First-principles data

## rhombohedral MoS<sub>2</sub>, C interstitial defect (C<sub>i</sub>), using elemental reference phases for the atomic chemical potentials
r²SCAN+rVV10 with HSE06 band edges results
remark: a lower state may be missing; not checked against measurements
favored charge state for the Fermi level at the gap center: -1 e

## S adatom on freestanding monolayer 1T-PtSe<sub>2</sub>
r²SCAN+rVV10 results
favoured charge state q for E<sub>F</sub> in the middle of the gap: 0.00 e